Computed values

We ran PBEsol on a neutral Au-on-S antisite (3-fold site) in Cs4Au6S5 (P31m) (30-atom cell, from the pure elements) and found that its formation enthalpy is 2.57 eV.
In experiments on Si (Fd-3m), the vacancy formation energy is 3.6 eV (error 0.5 eV). We ran PBEsol on a neutral Si vacancy in diamond cubic Si (Fd-3m) (32-atom cell, from the pure elements) and found that its formation enthalpy is 3.71 eV.
We ran PET-MAD-S 1.6+D3(BJ) (machine-learned potential) on a neutral Si-on-Ge antisite in GeSi2N4 (P21/m, #11) (28-atom cell, from the pure elements) and found that its formation enthalpy is -2.57 eV.
We ran optB88-vdW on the neutral Si self-interstitial in ordered Sn0.25Si1.25Ge0.5C (P1, #1) (24-atom cell, from the pure elements) (remark: doubtful: it includes the strain energy of another functional's geometry) and found that its formation enthalpy is 3.79 eV.
We ran vdW-DF2 on a neutral W-on-Te antisite in ordered W0.5Mo0.5Se1.5Te0.5 (P3m1, #156) (24-atom cell, from the pure elements) (remark: doubtful: it includes the strain energy of another functional's geometry) and found that its formation enthalpy is 2.85 eV.
When a neutral Cr-on-Au antisite in AuCrO2 (C2/m) (32-atom cell, from the pure elements) is calculated with r²SCAN+rVV10 (remark: doubtful: it includes the strain energy of another functional's geometry), the formation enthalpy is -1.62 eV.
We ran PET-OMat-S+D3(BJ) (machine-learned potential) on a neutral B vacancy in SrB6 (Pm-3m) (56-atom cell, B-rich) and found that its formation enthalpy is 4.55 eV.
We ran LDA on a neutral Bi-site vacancy in AlBiSc2O6 (R3, #146) (40-atom cell, from the pure elements) (remark: doubtful: it includes the strain energy of another functional's geometry) and found that its formation enthalpy is 4.36 eV.
We ran MACE-MPA-0 (machine-learned potential) on a neutral Cu-site vacancy in Al2CuAg (P2/m, #10) (32-atom cell, from the pure elements) and found that its formation enthalpy is 0.61 eV.
We ran PBE on a neutral Co-site vacancy (next to 1 P, 3 Sb and 4 Zr) in ordered ZrCoP0.5Sb0.5 (R3m, #160) (24-atom cell, from the pure elements) and found that its formation enthalpy is 1.50 eV.
We ran PET-MAD-S 1.6 (machine-learned potential) on neutral interstitial F in ordered WS1.5Se0.5 (P3m1, #156) (24-atom cell, from the pure elements) (remark: doubtful: it includes the strain energy of another functional's geometry) and found that its formation enthalpy is 1.76 eV.
We ran PBE+D3(BJ) on neutral interstitial H in TeSe5 (P1, #1) (36-atom cell, Te-rich) and found that its formation enthalpy is 0.98 eV.